A neutral Mg vacancy (V_Mg) in monoclinic Mg2Si2AsP3 (C2) was studied in r2SCAN, where its change of the net moment by a vacancy equals 2 μB.
A neutral Fe vacancy in Fe2NiAl3 (Pmmm) was studied in r2SCAN, where its change of the net moment by a vacancy equals 2.23 μB.
A neutral O vacancy in TaSbO5 (Cc) was studied in HSE06, where its change of the net moment by a vacancy equals 0.00 μB.
Within r2SCAN, a neutral Y vacancy (V_Y) in rhombohedral Y4AgSi3As2 (R-3m) is found to have a change of the net moment by a vacancy of 0.00 μB.